First-principles data

When Ni4Fe3 (Immm) is calculated with GGA-PBEsol, the density of states within about 0.2 eV of the Fermi energy is 0.820 states/eV per atom, the degree of spin polarisation around EF is -49.47 %, the modulus of rigidity (Hill average) is 101.6 GPa, the polycrystalline Young's modulus (Hill) is 262.9 GPa, the maximum site-projected spin moment is 2.611 μ_B and the νH is 0.294.
When a (1 0 0) slab of Al4RhRu3 (I4/mmm) (8.4 Å thick) is calculated with DFT-LDA, the density of states within about 0.2 eV of the Fermi energy is 0.746 states/eV per atom.
When IrPdSi2 (Pmc21) is calculated with HSEsol, the density of states within about 0.2 eV of the Fermi energy is 0.151 states/eV per atom.
We ran WC on a (1 0 0) slab of Pt2IrB2 (C2/m) (12.1 Å thick) and found that its density of states within about 0.2 eV of the Fermi energy is 0.438 states/eV per atom.